{"compound": "Sc3RuC4(001) surface", "space_group": "C2/m, no. 12", "system": "top layer half a layer of Sc, then Sc, 2 C and Ru", "method": "r²SCAN", "scalar surface stress ½ Tr f (positive if tensile) [N/m]": 1.4}